1. protactinium nitride in Fm3̄m: DFT (r2SCAN) energy of formation -1.78 eV/atom
2. Mn17Fe12 in I-43m: DFT (r2SCAN) energy of formation 0.11 eV/atom
3. CdAgHf₂ in P4mm: DFT (r2SCAN) energy of formation -0.12 eV/atom
4. Zr₂HfN₃ in P3̄m1: DFT-PBEsol energy of formation -1.92 eV/atom
5. Pb3Bi2Se6 in R-3m: HSE06+D3 energy of formation -0.52 eV/atom
6. TbPdAl in P-62m: DFT (r2SCAN) energy of formation -0.92 eV/atom
7. NiK₂As₂ in Cmcm: DFT (r2SCAN) energy of formation -0.54 eV/atom
8. Al₃Zr₅C in P6₃/mcm: DFT-PBEsol energy of formation -0.54 eV/atom
9. VMg₄O₅ in I4/m: r²SCAN+rVV10 energy of formation -2.88 eV/atom
10. Sr2Nb5O9 in P4/mmm: DFT (r2SCAN) energy of formation -2.79 eV/atom
11. V₁₂O₂₉ in C2/m: r²SCAN+U energy of formation -2.29 eV/atom
12. MgAl2S4 in Imma: DFT (r2SCAN) energy of formation -1.36 eV/atom
13. Al₃Nb₂ in Fdd2: DFT (r2SCAN) energy of formation -0.37 eV/atom
14. Sc₄C₃ in Pm3̄m: r²SCAN+rVV10 energy of formation -0.45 eV/atom
15. La3Si in Pnma: DFT (r2SCAN) energy of formation -0.45 eV/atom
16. BeNiP in Pnma, spin-paired calculation: DFT (r2SCAN) energy of formation -0.29 eV/atom
17. Pr2Zn6Si3 in P-62m: DFT (r2SCAN) energy of formation -0.45 eV/atom
18. WIn₂₄Si₂₃O₇₂ in C2: DFT (r2SCAN) energy of formation -2.33 eV/atom
19. SrNb2O4 in Pbcm: r²SCANh energy of formation -2.91 eV/atom
20. CrCd₈Hg₃Te₁₂ in P1: r²SCAN+rVV10 energy of formation -0.38 eV/atom
21. AlTeBr in Pnma: r²SCAN+rVV10 energy of formation -0.87 eV/atom
22. Nb4Ru in C2/m: DFT (r2SCAN) energy of formation -0.15 eV/atom
23. In₃Cu in P2₁/m: DFT (r2SCAN) energy of formation 0.02 eV/atom
24. Mg2HgZnTe4 in I-42m: DFT (r2SCAN) energy of formation -0.71 eV/atom
25. AlMgCa in Imma: DFT (r2SCAN) energy of formation -0.21 eV/atom
26. spinel cobalt manganite: r²SCAN+U energy of formation -1.84 eV/atom
27. Li2Mn2(PO4)3 in P21/c: r²SCAN+U energy of formation -2.37 eV/atom
28. NaC₂N₃ in P2₁/c: DFT (r2SCAN) energy of formation -0.21 eV/atom
29. Ge₂As₂Te₅ in P3̄m1: HSE06+D3 energy of formation -0.03 eV/atom
30. SnIn₂CdN₄ in I4̄2m: DFT (r2SCAN) energy of formation 0.02 eV/atom
31. CaFeAsO5 in P-1: r²SCAN+U energy of formation -2.05 eV/atom
32. Bi₃Sb in R3m: r²SCAN+rVV10 energy of formation 0.00 eV/atom